Relaxed structures from a DFT study of Cl on S's site at the S core of the 30° Shockley partial in ZnS (F-43m)

They can include metastable forms and reference structures, such as a clean host or a free molecule. Learned potentials proposed many of the starting structures, and made any amorphous part.

The defect in the dipole's cell (ClS287Zn288, charge +3), relaxed in r2SCAN:
576
Lattice="20.4859 -18.6917 0.9476 19.2474 18.6917 -1.1336 0 0 15.2456" pbc="T T T"
Zn 12.667 9.683 -0.455
Zn 25.895 9.745 -0.532
S 12.687 12.034 -0.458
S 25.893 12.07 -0.498
S 14.906 5.802 -0.393
S 21.551 5.831 -0.362
Zn 17.114 6.584 -0.356
Zn 23.732 6.63 -0.424
S 17.091 8.918 -0.395
S 23.709 8.953 -0.445
Zn 19.293 9.702 -0.393
S 19.299 12.037 -0.377
Zn 14.904 12.799 -0.388
Zn 21.493 12.826 -0.409
Zn 21.622 3.506 -0.275
S 21.524 15.162 -0.344
Zn 17.167 15.936 -0.304
S 24.023 -0.404 -0.073
Zn 13.226 0.399 -0.073
Zn 19.646 0.39 -0.077
Zn 26.154 0.439 -0.104
S 17.473 -0.406 -0.049
S 22.008 -3.503 0.092
Zn 17.611 -2.736 0.098
Zn 24.204 -2.742 0.117
S 15.431 -3.539 0.181
S 28.749 -3.446 0.222
Zn 28.736 -5.83 0.313
Zn 11.089 -2.949 0.292
S 13.284 -6.677 0.378
Zn 8.853 -5.901 0.528
Zn 30.988 -2.775 0.542
S 8.866 -3.557 0.569
S 35.436 -3.547 0.626
Zn 9.055 0.413 0.601
Zn 4.462 -2.737 0.727
S 31.181 -0.398 0.81
S 37.775 -0.413 0.756
Zn 35.604 0.386 0.802
S 4.543 -0.397 0.857
Zn 2.368 0.415 0.914
S 35.748 2.716 0.984
Zn 4.826 3.523 1.112
Zn 31.469 3.602 1.114
S 9.353 2.607 1.197
S 31.446 5.9 1.183
Zn 29.254 0.628 1.319
S 29.254 2.874 1.349
Zn 7.126 6.575 1.288
S 11.561 5.739 1.419
Zn 27.02 6.684 1.353
S 27.012 8.995 1.363
Zn 24.781 12.82 1.421
Zn 11.626 3.382 1.487
S 24.852 5.858 1.479
Zn 13.771 6.552 1.506
Zn 20.433 6.602 1.543
S 13.77 8.898 1.458
S 20.405 8.932 1.51
Zn 15.979 9.682 1.509
Zn 22.596 9.718 1.467
S 15.998 12.025 1.519
S 22.592 12.049 1.488
Zn 18.204 12.811 1.534
S 16.12 2.704 1.613
S 22.736 2.717 1.64
Zn 18.318 3.489 1.639
Zn 24.889 3.542 1.558
S 18.239 5.818 1.553
S 18.249 15.151 1.597
Zn 20.448 15.953 1.576
S 20.74 -0.402 1.843
S 27.323 -0.385 1.831
Zn 16.334 0.384 1.826
Zn 22.907 0.395 1.821
S 14.151 -0.42 1.871
S 23.091 -15.951 2.033
S 18.7 -3.51 2.016
S 25.357 -3.491 2.042
Zn 20.889 -2.733 1.992
Zn 18.706 -15.173 2.06
S 18.763 -12.842 2.13
S 25.382 -12.841 2.131
Zn 20.968 -12.054 2.104
S 20.987 -9.719 2.123
Zn 23.192 -8.944 2.13
S 23.186 -6.603 2.093
Zn 18.76 -5.842 2.095
Zn 25.392 -5.844 2.132
Zn 14.305 -2.75 2.06
Zn 27.566 -2.752 2.09
Zn 14.413 -12.047 2.217
S 27.628 -9.761 2.206
Zn 16.593 -8.949 2.172
S 16.565 -6.622 2.159
S 29.848 -6.618 2.235
S 12.136 -3.564 2.227
S 14.395 -9.733 2.263
Zn 29.835 -8.981 2.289
Zn 12.162 -5.887 2.271
Zn 9.968 -8.942 2.387
S 9.953 -6.62 2.432
Zn 32.071 -5.883 2.391
S 32.11 -3.522 2.45
Zn 7.755 -2.932 2.505
Zn 34.348 -2.77 2.536
Cl 7.754 -0.511 2.476
S 5.542 -3.533 2.616
S 34.487 -0.422 2.698
Zn 32.356 0.43 2.738
Zn 38.867 0.393 2.675
S 1.313 -0.4 2.82
Zn 5.546 0.442 2.762
Zn 34.698 3.527 2.902
S 5.973 2.702 3.004
S 32.485 2.741 3.004
Zn 30.348 6.681 3.101
Zn 8.258 3.34 3.172
S 8.245 5.721 3.179
S 28.142 5.931 3.249
Zn 28.118 3.641 3.267
Zn 10.447 6.548 3.309
S 10.454 8.905 3.257
Zn 25.898 9.753 3.279
S 25.893 12.076 3.314
S 12.779 2.671 3.428
S 14.914 5.806 3.418
Zn 23.733 6.632 3.388
S 17.098 8.922 3.416
S 23.712 8.956 3.367
Zn 12.666 9.682 3.356
Zn 19.298 9.706 3.418
S 12.687 12.034 3.353
S 19.306 12.041 3.434
Zn 14.904 12.801 3.425
Zn 21.502 12.83 3.406
S 26.007 2.747 3.47
Zn 14.979 3.47 3.503
Zn 21.618 3.505 3.537
S 21.553 5.831 3.45
Zn 17.119 6.587 3.453
S 21.54 15.166 3.466
Zn 17.17 15.936 3.512
S 10.842 -0.491 3.599
S 19.439 2.712 3.558
S 17.431 -0.4 3.744
S 24.023 -0.402 3.744
Zn 19.611 0.388 3.726
Zn 26.154 0.441 3.71
Zn 12.955 0.334 3.756
Zn 21.991 -15.165 3.94
S 22.009 -3.503 3.911
Zn 17.575 -2.729 3.906
Zn 24.205 -2.741 3.93
S 19.785 -15.966 3.959
S 22.065 -12.833 4.005
Zn 17.683 -12.054 4.045
Zn 24.272 -12.051 4.028
S 24.306 -9.713 4.037
Zn 19.887 -8.946 4.032
S 19.866 -6.611 4.005
S 26.528 -6.599 4.047
Zn 22.066 -5.842 3.994
S 15.387 -3.508 3.982
S 28.751 -3.447 4.032
S 15.479 -12.842 4.116
S 17.685 -9.725 4.075
Zn 26.52 -8.954 4.092
Zn 15.451 -5.838 4.059
Zn 28.738 -5.83 4.122
Zn 11.022 -2.699 4.129
Zn 13.287 -8.947 4.168
S 13.26 -6.627 4.175
S 11.079 -9.699 4.279
Zn 8.843 -5.845 4.355
S 8.833 -3.517 4.421
S 35.438 -3.545 4.439
Zn 30.989 -2.775 4.353
Zn 4.485 -2.737 4.557
S 31.181 -0.397 4.62
S 37.778 -0.414 4.576
Zn 35.606 0.384 4.617
S 4.6 -0.399 4.676
Zn 2.413 0.408 4.726
S 35.752 2.713 4.795
Zn 4.836 3.521 4.903
Zn 31.471 3.611 4.925
S 31.447 5.909 4.993
Zn 29.256 0.634 5.129
S 9.421 2.652 5.12
Zn 7.129 6.59 5.051
S 29.256 2.879 5.16
S 11.584 5.804 5.236
Zn 27.019 6.688 5.165
S 27.011 8.998 5.175
Zn 24.795 12.846 5.233
Zn 11.625 3.465 5.287
S 24.851 5.858 5.291
Zn 13.795 6.58 5.312
S 13.783 8.922 5.27
S 20.41 8.937 5.322
Zn 15.992 9.695 5.319
Zn 22.602 9.728 5.278
S 16.007 12.036 5.33
S 22.604 12.058 5.301
Zn 18.214 12.819 5.345
Zn 9.781 0.311 5.434
S 16.122 2.713 5.428
Zn 24.885 3.541 5.37
S 18.243 5.823 5.366
Zn 20.436 6.607 5.354
S 18.263 15.157 5.409
Zn 20.467 15.958 5.389
S 22.731 2.716 5.453
Zn 18.316 3.493 5.451
S 20.716 -0.401 5.649
S 27.327 -0.383 5.641
Zn 16.307 0.389 5.625
Zn 22.889 0.392 5.63
S 14.132 -0.397 5.671
S 23.103 -15.954 5.832
S 18.679 -3.503 5.823
Zn 20.873 -2.732 5.801
Zn 18.71 -15.176 5.873
S 18.769 -12.846 5.941
S 25.386 -12.838 5.922
Zn 20.972 -12.056 5.916
S 20.993 -9.721 5.933
Zn 23.197 -8.946 5.94
S 23.192 -6.605 5.904
Zn 18.751 -5.836 5.905
Zn 25.396 -5.844 5.941
S 25.361 -3.491 5.852
Zn 27.569 -2.751 5.901
Zn 14.266 -2.718 5.875
Zn 14.408 -12.022 6.028
S 27.629 -9.75 6
Zn 16.587 -8.935 5.981
S 16.551 -6.606 5.966
S 29.85 -6.615 6.045
S 12.096 -3.529 6.027
S 14.384 -9.703 6.071
Zn 29.839 -8.979 6.096
Zn 12.145 -5.845 6.076
Zn 9.965 -8.934 6.194
S 9.948 -6.615 6.238
Zn 32.073 -5.881 6.202
S 32.11 -3.52 6.261
Zn 34.349 -2.769 6.347
S 5.567 -3.517 6.439
Zn 7.743 -2.701 6.354
S 7.821 -0.388 6.526
S 34.485 -0.421 6.51
Zn 32.354 0.431 6.548
Zn 38.891 0.391 6.486
S 1.344 -0.395 6.633
Zn 5.695 0.46 6.57
Zn 34.699 3.527 6.709
S 32.485 2.742 6.812
S 5.954 2.769 6.811
Zn 8.209 3.505 6.921
Zn 30.349 6.689 6.912
S 8.23 5.839 6.981
Zn 28.119 3.644 7.077
S 28.143 5.935 7.059
Zn 10.455 6.578 7.125
S 10.46 8.931 7.074
Zn 25.896 9.755 7.091
S 25.892 12.077 7.128
S 12.79 2.713 7.238
S 14.92 5.822 7.233
Zn 23.731 6.632 7.2
S 17.103 8.929 7.228
S 23.711 8.956 7.179
Zn 12.674 9.693 7.169
Zn 19.303 9.712 7.229
S 12.692 12.043 7.166
S 19.314 12.047 7.246
Zn 14.909 12.805 7.236
Zn 21.511 12.84 7.215
S 26.008 2.748 7.279
Zn 14.993 3.493 7.314
S 21.55 5.83 7.263
Zn 17.126 6.595 7.265
S 21.558 15.176 7.283
Zn 17.174 15.939 7.32
S 19.432 2.71 7.373
Zn 21.613 3.503 7.35
S 10.914 -0.419 7.527
S 24.023 -0.404 7.546
Zn 19.589 0.384 7.538
Zn 26.153 0.442 7.516
S 17.4 -0.398 7.559
Zn 13.042 0.409 7.567
Zn 22.004 -15.17 7.745
S 22.01 -3.505 7.712
Zn 17.557 -2.726 7.716
Zn 24.205 -2.742 7.737
S 19.795 -15.967 7.768
S 22.073 -12.836 7.814
Zn 24.283 -12.058 7.831
S 24.311 -9.717 7.846
Zn 19.89 -8.948 7.838
S 19.869 -6.614 7.806
Zn 22.068 -5.844 7.801
S 15.361 -3.496 7.795
S 28.752 -3.445 7.843
S 15.481 -12.842 7.915
Zn 17.686 -12.056 7.851
S 17.689 -9.727 7.874
Zn 26.522 -8.953 7.895
S 26.529 -6.598 7.856
Zn 15.44 -5.827 7.868
Zn 28.739 -5.828 7.932
Zn 10.986 -2.701 7.915
Zn 13.278 -8.914 7.981
S 13.237 -6.584 7.995
S 11.078 -9.691 8.088
Zn 8.841 -5.853 8.155
S 8.833 -3.531 8.221
S 35.441 -3.542 8.25
Zn 30.99 -2.773 8.164
Zn 4.504 -2.709 8.36
S 31.18 -0.396 8.43
S 37.78 -0.412 8.379
Zn 35.608 0.386 8.424
S 4.641 -0.371 8.487
Zn 2.45 0.41 8.546
Zn 8.974 0.41 8.479
S 35.753 2.716 8.603
Zn 4.829 3.53 8.715
Zn 31.47 3.606 8.734
S 31.447 5.904 8.799
Zn 29.253 0.631 8.938
S 9.304 2.707 8.853
Zn 7.111 6.627 8.873
S 29.255 2.877 8.969
Zn 27.021 6.688 8.975
S 27.014 9 8.986
Zn 24.796 12.855 9.042
Zn 11.558 3.407 9.068
S 11.562 5.765 9.052
S 24.853 5.859 9.101
Zn 13.773 6.561 9.123
S 13.776 8.907 9.083
S 20.408 8.936 9.134
Zn 15.985 9.687 9.13
Zn 22.6 9.73 9.089
S 16.005 12.03 9.142
S 22.606 12.061 9.114
S 16.107 2.701 9.246
Zn 24.887 3.542 9.179
S 18.236 5.816 9.18
Zn 20.431 6.604 9.166
Zn 18.211 12.815 9.155
S 18.259 15.155 9.218
Zn 20.462 15.957 9.193
S 22.735 2.716 9.261
Zn 18.308 3.485 9.267
S 20.731 -0.405 9.442
Zn 22.899 0.392 9.434
S 14.074 -0.401 9.545
S 27.323 -0.384 9.45
Zn 16.286 0.377 9.454
S 23.1 -15.949 9.649
S 18.69 -3.512 9.614
Zn 20.881 -2.736 9.604
Zn 18.713 -15.175 9.68
S 18.77 -12.844 9.749
S 25.382 -12.828 9.745
Zn 20.976 -12.057 9.723
S 20.994 -9.722 9.743
Zn 23.199 -8.947 9.749
S 23.191 -6.605 9.713
Zn 18.758 -5.844 9.707
S 25.359 -3.492 9.662
Zn 27.567 -2.751 9.711
Zn 14.263 -2.73 9.701
Zn 14.411 -12.038 9.827
S 27.624 -9.721 9.819
Zn 16.594 -8.947 9.782
S 16.561 -6.62 9.756
Zn 25.396 -5.845 9.751
S 14.393 -9.721 9.856
Zn 29.839 -8.966 9.911
S 29.851 -6.604 9.858
Zn 12.127 -5.792 9.902
S 12.044 -3.431 9.9
Zn 9.971 -8.933 10.006
S 9.949 -6.61 10.05
Zn 32.075 -5.876 10.014
S 32.111 -3.516 10.072
Zn 7.787 -2.751 10.156
Zn 34.35 -2.767 10.157
S 5.586 -3.503 10.253
S 34.486 -0.419 10.318
Zn 38.882 0.394 10.291
S 1.331 -0.396 10.428
S 7.953 -0.409 10.379
Zn 5.743 0.414 10.401
Zn 32.354 0.431 10.358
Zn 34.699 3.526 10.519
S 5.939 2.739 10.626
S 32.485 2.742 10.623
Zn 8.16 3.517 10.718
Zn 30.348 6.672 10.72
S 8.216 5.845 10.793
Zn 28.118 3.638 10.888
S 28.141 5.928 10.869
Zn 10.445 6.573 10.932
S 10.457 8.925 10.884
Zn 25.892 9.745 10.9
S 25.884 12.067 10.94
S 14.895 5.787 11.044
Zn 23.731 6.629 11.009
S 17.091 8.913 11.039
S 23.707 8.953 10.989
Zn 12.67 9.69 10.979
Zn 19.293 9.702 11.04
S 12.689 12.04 10.977
Zn 14.906 12.803 11.046
Zn 21.502 12.833 11.025
S 12.72 2.629 11.057
S 26.006 2.745 11.09
Zn 14.954 3.456 11.124
S 21.55 5.83 11.073
Zn 17.106 6.576 11.076
S 19.306 12.039 11.057
S 21.544 15.169 11.09
Zn 17.17 15.938 11.129
S 19.441 2.709 11.18
Zn 21.62 3.504 11.159
S 17.456 -0.411 11.338
Zn 19.633 0.385 11.334
Zn 26.153 0.439 11.328
S 24.022 -0.405 11.358
S 22.008 -3.506 11.522
Zn 17.591 -2.74 11.515
Zn 24.205 -2.744 11.549
Zn 13.162 0.406 11.527
S 19.79 -15.965 11.58
Zn 21.997 -15.166 11.556
S 22.069 -12.833 11.628
Zn 24.277 -12.05 11.648
Zn 19.889 -8.949 11.649
S 19.867 -6.614 11.617
Zn 22.067 -5.845 11.612
S 15.405 -3.537 11.572
S 15.48 -12.842 11.724
Zn 17.686 -12.057 11.661
S 17.687 -9.728 11.686
S 24.307 -9.711 11.662
Zn 26.518 -8.945 11.719
S 26.527 -6.592 11.673
Zn 15.461 -5.868 11.666
Zn 28.738 -5.825 11.747
S 28.75 -3.443 11.656
Zn 13.289 -8.969 11.766
S 13.265 -6.647 11.752
S 11.079 -9.708 11.894
Zn 11.022 -2.901 11.923
Zn 8.836 -5.894 11.973
Zn 30.989 -2.773 11.976
S 8.824 -3.564 12.06
S 35.438 -3.544 12.06
Zn 4.486 -2.719 12.164
S 31.181 -0.396 12.242
S 37.776 -0.412 12.187
Zn 35.604 0.387 12.235
S 4.604 -0.381 12.279
Zn 2.417 0.412 12.337
Zn 8.858 0.44 12.334
S 35.75 2.716 12.416
Zn 4.817 3.529 12.526
Zn 31.469 3.603 12.546
S 9.285 2.707 12.643
S 31.445 5.901 12.613
S 10.978 -0.571 12.692
Zn 7.109 6.614 12.699
Zn 29.253 0.629 12.751
S 29.254 2.875 12.781
Zn 27.017 6.675 12.787
S 27.005 8.985 12.796
Zn 11.558 3.409 12.908
S 11.555 5.757 12.857
S 24.849 5.854 12.912
Zn 13.769 6.555 12.937
S 13.771 8.9 12.892
S 20.403 8.933 12.945
Zn 15.981 9.682 12.941
Zn 22.595 9.721 12.901
S 22.594 12.052 12.925
Zn 24.783 12.831 12.855
S 16.124 2.7 13.046
Zn 24.887 3.537 12.992
S 18.236 5.82 12.988
Zn 20.432 6.604 12.976
S 16 12.025 12.952
Zn 18.205 12.812 12.965
S 18.251 15.152 13.028
Zn 20.451 15.955 13.002
S 22.735 2.714 13.073
Zn 18.323 3.495 13.072
Zn 22.901 0.391 13.248
S 14.306 -0.466 13.325
S 20.731 -0.403 13.263
S 27.323 -0.384 13.263
Zn 16.451 0.394 13.258
S 18.694 -3.511 13.432
Zn 20.886 -2.734 13.417
S 23.09 -15.95 13.462
Zn 18.71 -15.174 13.493
Zn 20.972 -12.055 13.537
S 23.188 -6.605 13.528
Zn 18.758 -5.845 13.521
S 25.358 -3.492 13.475
Zn 14.367 -2.805 13.505
Zn 27.566 -2.752 13.524
S 18.767 -12.843 13.563
S 25.378 -12.832 13.557
Zn 14.411 -12.042 13.641
S 20.99 -9.72 13.556
S 27.623 -9.732 13.636
Zn 16.591 -8.953 13.597
Zn 23.196 -8.946 13.566
S 16.56 -6.624 13.576
Zn 25.394 -5.846 13.569
S 14.388 -9.725 13.673
Zn 29.837 -8.974 13.724
S 29.849 -6.611 13.67
Zn 12.187 -6.017 13.705
S 12.226 -3.707 13.687
Zn 9.964 -8.975 13.818
Zn 32.073 -5.88 13.826
S 9.956 -6.656 13.856
S 32.11 -3.519 13.884
Zn 7.727 -2.768 13.965
Zn 34.348 -2.769 13.969
S 5.547 -3.528 14.062
S 34.486 -0.421 14.13
Zn 38.871 0.394 14.101
S 1.319 -0.396 14.234
S 7.739 -0.427 14.152
Zn 5.599 0.446 14.221
Zn 32.354 0.43 14.171
Zn 34.697 3.526 14.332
S 5.923 2.747 14.444
S 32.484 2.74 14.436
Zn 30.347 6.669 14.537
Zn 8.166 3.484 14.553
S 8.222 5.811 14.614
Zn 28.119 3.636 14.701
S 28.14 5.925 14.682
Zn 10.448 6.559 14.749
S 10.455 8.913 14.695
S 11.092 -0.611 14.814
S 12.777 2.657 14.841
S 26.007 2.745 14.903
Zn 14.992 3.477 14.933
S 19.443 2.712 14.991
S 19.787 -15.965 15.394
Zn 21.994 -15.165 15.372
S 22.067 -12.833 15.442
S 19.864 -6.612 15.432
Zn 22.064 -5.842 15.426
S 15.477 -12.843 15.54
Zn 17.682 -12.056 15.475
Zn 24.278 -12.058 15.466
S 17.683 -9.727 15.502
S 24.306 -9.718 15.477
Zn 26.52 -8.959 15.539
Zn 19.885 -8.947 15.462
S 26.526 -6.602 15.487
Zn 15.468 -5.87 15.495
Zn 13.297 -8.992 15.607
S 11.079 -9.713 15.716
